Task: estimate the rev-vdW-DF2 result for the band of the symmetric Si-C stretch of CH3 bonded to Si (mixed with the symmetric Si-O stretch of O bonded to two Si; one mode per cell) at the reacting site after the step O-H* + SiMe3(NMe2) → O-SiMe3* + HNMe2 on α-quartz SiO2(10-10) with 7.6 vicinal silanols per nm² (1.3 nm² cell) (remark: not checked against measurements; the product may have lower forms; less sure, as it couples to atoms that were held).
Answer: IR intensity per cell with the field normal to the surface 2.3 km/mol

Q: What does r2SCAN+rVV10 give for the band of the antisymmetric N-H stretch of weakly hydrogen-bonded NH2 bonded to Hf and Si (the lower in wavenumber of 2 such; one mode per cell) at the reacting site after the step N-H* + N-HfCl3* → (N)2HfCl2* + HCl (earlier: HfCl4 binds at N-H and loses Cl as HCl) on β-Si3N4(0001) with surface densities of 6.0 nm⁻² for NH2 and 6.0 nm⁻² for NH (lateral cell size 1.5 nm²) (remark: not checked against measurements; the product may have lower forms)?
A: The IR intensity per cell with the field normal to the surface is 5.8 km/mol.

Q: What does DFT (PBEsol) give for the band of the Hf-N stretch of N bonded to two C and Hf (mixed with the motion of the slab's own bonds; the lower in wavenumber of 2 such; one mode per cell) at the reacting site after the step N-H* + Hf(NEtMe)4 → N-Hf(NEtMe)3* + HNEtMe on Si(100)-(2×1) with coadsorbed NH2 and H (one pair per dimer, all NH2 along one edge of the dimer row) (lateral cell size 1.2 nm²) (remark: not checked against measurements; the product may have lower forms; less sure, as it couples to atoms that were held; rough, from few k-points)?
A: The integrated IR absorption intensity per cell, summed over both in-plane polarisations is 5.4 km/mol.

Task: estimate the DFT (PBEsol) result for the band of the symmetric Mo-O stretch of O bonded to Hf and Mo (one mode per cell) at the reacting site before the step O-MoO2Cl* + H2O → O-MoO2(OH)* + HCl (earlier: MoO2Cl2 binds at O-H and loses Cl as HCl) on hydroxylated monoclinic HfO2(-111), with 2.3 terminal OH and 2.3 bridging OH per nm² (1.3 nm² cell) (remark: not checked against measurements).
Answer: IR intensity per cell with the field normal to the surface 51 km/mol

Q: What does DFT (PBEsol) give for the band of the skeletal bend at Al bonded to C and three O (the lower in wavenumber of 2 such; 2 modes per cell) at the reacting site before the step O-AlMe(OiPr)* + H2O → O-Al(OH)(OiPr)* + CH4 (earlier: AlMe2(OiPr) monomer binds at O-H and loses Me as CH4) on amorphous InGaZnO4 surface with 6.9 OH groups per nm² (lateral cell size 1.2 nm²) (remark: not checked against measurements; one small patch, and a learned potential made the glass)?
A: The IR intensity per cell with the field normal to the surface is 9.6 km/mol.

Task: estimate the rev-vdW-DF2 result for the band of the bend of OH bonded to three Al (the lower in wavenumber of 2 such; one mode per cell) at the reacting site after the step O-SiMe3* + Al2Me6 → O-Al2Me5* + SiMe4 (earlier: SiMe3(NMe2) binds at O-H and loses NMe2 as HNMe2) on (0001)-oriented α-Al2O3 with a hydroxylated surface (15.3 bridging OH sites/nm²) (lateral cell size 1.4 nm²) (remark: not checked against measurements; the product may have lower forms; less sure, as it couples to atoms that were held).
Answer: IR intensity per cell with the field normal to the surface 20 km/mol